[PBEsol] CsCl-type MnPd, +1.2% biaxial strain in the (001) plane (remark: not the ground state): theoretical density = 9.311 g/cc, average distance from each atom to its closest neighbor = 2.655 angstrom, minimum first-shell distance around Mn = 2.655 angstrom, largest Mn–ligand distance in the first coordination shell = 2.655 angstrom, strain along the (001) plane normal = -2.799 %